r2SCAN+rVV10 with the gap of HSE06, with independent particles predicts that CuAlTe2 (I-42d) has a film's extinction coefficient k at 365 nm of 1.14 and a film's refractive index n at 365 nm of 3.63.
r2SCAN+U with the gap of HSE06, with independent particles predicts that titanium vanadium oxide (Ti₂V₄O₉) (#165) has a film's extinction coefficient k at 365 nm of 0.29 and a film's refractive index n at 365 nm of 1.65.
r2SCAN, with independent particles predicts that zinc titanium nitride (ZnTi₃N₂) (#194) has a film's extinction coefficient k at 365 nm of 2.40 and a film's refractive index n at 365 nm of 1.60.
r2SCAN, with independent particles predicts that vanadium selenide (V₅Se₄) (#12) has a film's extinction coefficient k at 365 nm of 1.62 and a film's refractive index n at 365 nm of 2.85.
r2SCAN, with independent particles predicts that intermetallic Hf₂CuGa₃ (#156) has a film's extinction coefficient k at 365 nm of 2.54 and a film's refractive index n at 365 nm of 3.35.
r2SCAN, with independent particles predicts that IrO2 (Pa-3) has a film's extinction coefficient k at 365 nm of 0.71 and a film's refractive index n at 365 nm of 2.89.
r2SCAN, with independent particles predicts that V₂NH (#164) has a film's extinction coefficient k at 365 nm of 2.72 and a film's refractive index n at 365 nm of 2.16.
r2SCAN, with independent particles gives barium bismuth oxide (Ba₆Bi₆O₁₇) (#71) a film's extinction coefficient k at 365 nm of 0.58 and a film's refractive index n at 365 nm of 1.98.
r2SCAN+U with the gap of HSE06, with independent particles predicts that SrCaCu(PO₄)₂ (#8) has a film's extinction coefficient k at 365 nm of 0.00 and a film's refractive index n at 365 nm of 1.71.
r2SCAN, with independent particles predicts that intermetallic HfZn (#221) has a film's extinction coefficient k at 365 nm of 2.57 and a film's refractive index n at 365 nm of 2.23.
r2SCAN, with independent particles predicts that Hf2CN (P4/mmm) has a film's extinction coefficient k at 365 nm of 1.07 and a film's refractive index n at 365 nm of 2.49.
r2SCAN, with independent particles gives NaB6 (Pm-3m) a film's extinction coefficient k at 365 nm of 0.07 and a film's refractive index n at 365 nm of 2.25.